Computed values

r²SCAN gives VRu2Pd (P6_3/mmc) a theoretical density of 10.69 g cm⁻³, an energy of cohesion of 5.34 eV atom⁻¹ and a DOS at EF of 1.18 per eV per atom. r²SCAN+rVV10 gives ZrCCl8 (P-1) a theoretical density of 2.43 g cm⁻³, a decomposition energy (negative if stable) of 41 meV per atom and an energy of cohesion of 3.61 eV atom⁻¹. r²SCAN+U predicts that CrHF2 (I4_1/amd) has a theoretical density of 2.58 g cm⁻³. r²SCAN predicts that Li5Cl2F3 (P4/nmm) has a theoretical density of 2.19 g cm⁻³ and an energy of cohesion of 3.99 eV atom⁻¹. r²SCAN gives pyrite-type osmium diselenide a theoretical density of 10.84 g cm⁻³, a decomposition energy (negative if stable) of -108 meV per atom and an energy of cohesion of 4.66 eV atom⁻¹. Experiment gives OsSe2 (Pa-3) a cohesive energy of 4.42 eV per atom (heats of formation). r²SCAN predicts that Co3FeO4(OH)4 (Cm) has a theoretical density of 5.24 g cm⁻³, a decomposition energy (negative if stable) of 32 meV per atom and an energy of cohesion of 4.44 eV atom⁻¹. r²SCAN+rVV10 predicts that CaAlSiH (P3m1) has a theoretical density of 2.32 g cm⁻³, a decomposition energy (negative if stable) of 5 meV per atom and an energy of cohesion of 3.76 eV atom⁻¹. PBE predicts that LaCoO3 (R-3c) has a theoretical density of 7.24 g cm⁻³, an energy of cohesion of 5.94 eV atom⁻¹ and a DOS at EF of 0.20 per eV per atom. Experiment gives it a density of 7280 kg/m³ (298 K, from lattice constants).